Simulation summary

Q: What does r2SCAN meta-GGA give for Li₂RhAs in F-43m?
A: The formation energy from the elements is -0.59 eV/atom.